Crystal; Space group; Case; Method; Remark; Result
Ba5SrO6; #12; Ba self-interstitial, optimal growth conditions for forming the defect; r2SCAN with HSE06 band edges; further charges may be stable; "formation energy E_f of the defect with charge +2 for a Fermi level at the top of the valence band -2.56 eV; formation energy E_f of the defect with charge +1 for a Fermi level at the top of the valence band 0.91 eV; formation energy E_f of the defect with charge 0 for a Fermi level at the top of the valence band 4.38 eV"
CsSn2VBr8; P-1; -; r2SCAN + spin-orbit coupling; -; "vanadium orbital moment m_orb for the [−0.30 1 −0.45] spin direction -0.029 μB; vanadium orbital moment m_orb for the [1 0.40 −0.02] spin direction -0.015 μB"
tetragonal yttrium niobate; -; Nb self-interstitial; r2SCAN with HSE06 band edges; -; "(+1/0) thermodynamic transition level above the valence band edge 4.38 eV; (+1/0) thermodynamic transition level below the conduction band edge 1.08 eV; (0/-1) thermodynamic transition level above the valence band edge 4.64 eV; (0/-1) thermodynamic transition level below the conduction band edge 0.82 eV"
C14H26MnO20S2; P-1; -; r2SCAN + spin-orbit coupling; -; "magnetocrystalline anisotropy constant 0.0040 MJ/m³; magneto-crystalline anisotropy energy E_MCA 0.014 meV per magnetic atom"
Sc3Au2In2; #65; -; DFT (r2SCAN); -; "main component V_zz of the EFG tensor at Au 35.4 ×10²¹ V/m²; (V_xx − V_yy)/V_zz at the Au site 0.13; magnitude of e²qQ/h at the Au site 468 MHz; highest Au NQR frequency 235 MHz"
BiNbO4; P-1; F on O's site, site 2i at 0.46 0.17 0.86; r2SCAN with HSE06 band edges; further charges may be stable; (+1/0) thermodynamic transition level below the conduction band edge 0.43 eV
HgPdCl6; #163; -; r2SCAN+rVV10; -; "main component V_zz of the EFG tensor at Hg 8.68 ×10²¹ V/m²; (V_xx − V_yy)/V_zz at the Hg site 0.00; magnitude of e²qQ/h at the Hg site 81.2 MHz; highest Hg NQR frequency 40.6 MHz"
MnAlSi; #62; free holes; HSE06 + spin-orbit coupling; -; "Seebeck coefficient (1e+18 cm⁻³ doping, 600 K) 717 μV K⁻¹; Seebeck coefficient (1e+19 cm⁻³ doping, 600 K) 519 μV K⁻¹; Seebeck coefficient (1e+20 cm⁻³ doping, 600 K) 324 μV K⁻¹; Seebeck coefficient (1e+21 cm⁻³ doping, 600 K) 150 μV K⁻¹"
SrIrPdGe2; #119; Mössbauer hyperfine parameters of 193Ir; DFT (r2SCAN); -; "electric quadrupole splitting at the iridium nucleus -1.63 mm/s; main component V_zz of the EFG tensor at Ir -10.5 ×10²¹ V/m²; (V_xx − V_yy)/V_zz at the Ir site 0.00"
RbPbTmBr6; #149; -; hybrid DFT (HSE06); 4f levels left out; "computed E_g (with SOC) 3.95 eV; computed direct band gap with SOC 3.95 eV"
33R-silicon carbide; #160; free holes; HSE06 + spin-orbit coupling; -; "Seebeck coefficient (1e+18 cm⁻³ doping, 600 K) 689 μV K⁻¹; Seebeck coefficient (1e+19 cm⁻³ doping, 600 K) 491 μV K⁻¹; Seebeck coefficient (1e+20 cm⁻³ doping, 600 K) 295 μV K⁻¹; Seebeck coefficient (1e+21 cm⁻³ doping, 600 K) 118 μV K⁻¹"
Ti2Co4Al3; #164; -; r2SCAN + spin-orbit coupling; -; orbital magnetic moment of titanium with spins along c -0.012 μB
Sc2Pt2Ga; #71; -; DFT (r2SCAN); -; "main component V_zz of the EFG tensor at Pt 32.3 ×10²¹ V/m²; (V_xx − V_yy)/V_zz at the Pt site 0.27"
FeNi2AuN; #123; Mössbauer hyperfine parameters of 197Au; DFT (r2SCAN); -; "electric quadrupole splitting at the gold nucleus -0.18 mm/s; main component V_zz of the EFG tensor at Au -1.73 ×10²¹ V/m²; (V_xx − V_yy)/V_zz at the Au site 0.00"
DyPtGe; #62; -; DFT (r2SCAN); -; "main component V_zz of the EFG tensor at Pt 15.0 ×10²¹ V/m²; (V_xx − V_yy)/V_zz at the Pt site 0.27"
Li6Ir2Ga; #166; -; DFT (r2SCAN); -; "magnitude of e²qQ/h at the Ir site 141 MHz; highest Ir NQR frequency 70.7 MHz"